formula & case & theory & remark & enthalpy minus the summed enthalpies of the isolated reactants, all at 298 K [kJ mol⁻¹] \\
\hline
pre-reaction complex of the gas-phase addition MoO2Br2 + N2H4 → MoO(NH2NH)(OH)Br2 & singlet & PBE0-D3(BJ)//ωB97X-D3(BJ) & not checked against measurements & -81.6 \\
an intermediate of the gas-phase ligand exchange Pt(MeCp)(CH3)3 + AlH(CH3)2 → PtH(MeCp)(CH3)2 + Al(CH3)3 & singlet, with both the old and the new bonds & r²SCAN-D4//ωB97X-D3(BJ) & not checked against measurements & -51.0 \\
product complex of the gas-phase ligand exchange Ru(CH3)Cp(CO)2 + BH3 → RuHCp(CO)2 + BH2CH3 & singlet & r²SCAN-D4//ωB97X-D3(BJ) & not checked against measurements & -115.3 \\
pre-reaction complex for the gas-phase abstraction reaction BBr3 + SiCl3 → BBr2 + SiBrCl3 & doublet & PBE0-D3(BJ)//ωB97X-D3(BJ) & not checked against measurements & -52.1 \\
reactant complex of the gas-phase reaction MoO2Br2 + Si(NH2)4 → MoO2(NHSi(NH2)3)Br + HBr & singlet; second reactant: a molecular model of an amino group; surface modeled: silicon nitride & PW6B95-D3(BJ)//ωB97X-D3(BJ) & not checked against measurements & -106.6 \\
exit-channel complex of the gas-phase TaBr5 + SiCl3 → TaBr4 + SiBrCl3 abstraction & doublet & PBE0-D3(BJ)//ωB97X-D3(BJ) & not checked against measurements; strong spin-orbit coupling is left out & -88.8 \\
the product complex of the gas-phase ligand exchange HfF4 + SiH2Cl2 → HfHF3 + SiHCl2F & singlet & ωB97M-V//ωB97X-D3(BJ) & not checked against measurements & 40.2 \\
product complex of the gas-phase ligand exchange Cu(acac)2 + AlCl3 → Cu(acac)Cl + Al(acac)Cl2 & doublet; acac: acetylacetonate & PW6B95-D3(BJ)//ωB97X-D3(BJ) & not checked against measurements & -183.1 \\
the reactant complex of the gas-phase abstraction Ni(tmeda)Cl2 + CH3 → Ni(tmeda)Cl + CH3Cl & doublet; tmeda: tetramethylethylenediamine & ωB97M-V//ωB97X-D3(BJ) & not checked against measurements; spin-contaminated & -54.2 \\
the reactant complex of the gas-phase insertion AlF3 + SiF2 → Al(SiF3)F2 & singlet & r²SCAN-D4//ωB97X-D3(BJ) & not checked against measurements & -52.3 \\
exit-channel complex of the gas-phase MoBr4 + SiH3 → MoBr3 + SiH3Br abstraction & quartet & r²SCAN-D4//ωB97X-D3(BJ) & not checked against measurements & -94.9 \\
reactant complex of the gas-phase reaction Zr(N(CH3)2)4 + Si(OH)(NH2)3 → Zr(OSi(NH2)3)(N(CH3)2)3 + HN(CH3)2 & singlet; second reactant: a molecular model of a silanol on nitride; surface modeled: silicon nitride & PBE0-D3(BJ)//ωB97X-D3(BJ) & not checked against measurements & -66.2 \\
the reactant complex of the gas-phase ligand exchange Cu(Me-amd) + SiH3N(CH3)2 → Cu(N(CH3)2) + SiH3N(C(CH3)(NCH3))(CH3) & singlet; Me-amd: N,N'-dimethylacetamidinate & ωB97M-V//ωB97X-D3(BJ) & not checked against measurements & -115.7 \\
reactant complex of the gas-phase oxidative addition CoCp(CO) + H2O → CoHCp(OH)(CO) & triplet & PW6B95-D3(BJ)//ωB97X-D3(BJ) & not checked against measurements & -27.4 \\
product complex of the gas-phase reaction Si(CH3)2(N(CH3)2)2 + SiH(OSiH3)3 → SiH(CH3)2(N(CH3)2) + Si(OSiH3)3(N(CH3)2) & singlet; second reactant: a molecular model of a hydride; surface modeled: silica & PBE0-D3(BJ)//ωB97X-D3(BJ) & not checked against measurements & -35.0 \\
the product complex of the gas-phase abstraction MoH2Cp2 + O → MoHCp2 + OH & triplet & PBE0-D3(BJ)//ωB97X-D3(BJ) & not checked against measurements & -347.4 \\